Task: estimate the vdW-DF3-opt1 result for C4H10F4PbS2 [P21/c] (remark: doubtful).
Answer: electron effective mass m* 3.44 m0

Task: estimate the optB86b-vdW result for Rb4NaInLi2Te4 [I-42m].
Answer: electron effective mass m* 0.41 m0

Task: estimate the PBEsol+D3(BJ) result for beta-acetonitrile (C₂H₃N) [Cmc2₁] (at 2 GPa).
Answer: electron effective mass m* 0.94 m0

Task: estimate the r2SCAN+SOC result for RaMgSbH [P3m1] (on the lattice of RaMgAsH).
Answer: electron effective mass m* 0.32 m0

Q: What does DFT (r2SCAN) give for Na₄BaAs₂ [R-3m] (+3% biaxial strain in the (10-10) plane, other dimensions held)?
A: The electron effective mass m* is 0.12 m0.

Task: estimate the DFT (PBEsol) result for Pb₂HgS₂Te [Cm].
Answer: electron effective mass m* 0.25 m0

Task: estimate the DFT (PBEsol) result for Pb₄MgS₃Se₂ [I4mm] (+1.5% shear strain between [100] and [001]) (remark: doubtful).
Answer: electron effective mass m* 0.24 m0

Task: estimate the DFT (PBEsol) result for InAl₅P₂As₄ [P3m1] (-1.5% biaxial strain in the (0001) plane, other dimensions held).
Answer: electron effective mass m* 0.33 m0